PBEsol gives ordered In0.5Ga0.5As0.25P0.5Sb0.25 (P2) (+2% biaxial strain in the (100) plane) an E_strain of 5.546 meV/atom and a ⟨σ∥⟩ (tension positive) of 1.717 GPa.
r2SCAN gives K4H2ClBr (P2/m) (at 8 GPa) (remark: without LO-TO splitting) a highest-frequency Γ mode without LO–TO splitting of 910 1/cm.
r2SCAN+D3(BJ) gives C2FNO (P-1) (remark: doubtful) an average electron effective mass of 4.09 mₑ.
HSE06 predicts that LaAg3Ga (Cm) has a calculated band gap of 0.0 eV.